Computed values

DFT-r2SCAN run on Pt2YSi in Cmcm finished: mean atomic volume = 17.3 Å³/atom